Calculated properties

PtFeCo3Ni3 (space group C2/m) was studied in PBEsol, where its average distance from Ni to its 12 nearest neighbors equals 2.510 angstrom and its average distance from Co to its 12 nearest neighbors equals 2.510 angstrom.

Within PBEsol, Co5NiCu2 (space group P2/m) is found to have an average distance from Ni to its 12 nearest neighbors of 2.446 angstrom and an average distance from Co to its 12 nearest neighbors of 2.462 angstrom.

Within PBE, Ni2PtFe3 (space group C2/m) is found to have an average distance from Ni to its 12 nearest neighbors of 2.587 angstrom and an average distance from Pt to its 12 nearest neighbors of 2.596 angstrom.

Within r2SCAN, Ti2Cu12AlNi (space group Fmm2) is found to have an average distance from Ni to its 12 nearest neighbors of 2.553 angstrom.